Compound & Symmetry & System & Functional & Computed energy band gap [eV] \\
\hline
monoclinic Nb1 Pt1 S2 Se2 & Pm & sheet, 3 layers & HSEsol & 0.00 \\
tetragonal Fe2 Sn1 U2 & P4/mbm & - & vdW-DF-cx+SOC & 0.00 \\
orthorhombic Al2 Cu1 Pd6 & Fmmm & - & HSE06 & 0.00 \\
tetragonal Co4 Pt3 & I4/mmm & (100) surface plane, 5.3 Å film & r²SCAN & 0.00 \\
Fe5GaAl4 & P4/mmm & - & HSE06 & 0.00 \\
orthorhombic Co2 Nb1 Sb2 Sc1 & Pmn2_1 & - & GW (G0W0 from r2SCAN) & 1.27 \\
rhombohedral Au4 Cu1 Ga2 Sr1 & R-3m & (10-10) surface plane, 3.8 Å film & HSE06 & 0.00 \\
hexagonal Cu1 Si1 Y1 & P-6m2 & (11-20) surface plane, 8.1 Å film & HSE06 & 0.00 \\
Al2 Sr1 Zn2 & - & (100) film, about 8 Å thick (on the ordered crystal's own axes), with Si for the outermost Al & PBEsol & 0.00 \\
Ca4Pt2Pd & R-3m & - & HISS+SOC & 0.00 \\
AgInSn2 & P4/mmm & - & r²SCAN & 0.00 \\
monoclinic B3 Fe4 & C2/c & (001) surface plane, 11.1 Å film & r²SCAN & 0.00 \\
trigonal P1 Se2 Y3 & P-3m1 & (10-10) surface plane, 13.8 Å film & HSE06 & 0.00 \\
triclinic Ag5 Al1 Pd1 & P1 & - & r2SCAN-L & 0.00 \\
Cs2NpBr6 & Fm-3m & (111) surface, 12.7 Å film & HSE06 & 3.26 \\
Y6MoSb2 & P-62m & (10-10) surface, 7.0 Å film & r²SCAN & 0.00 \\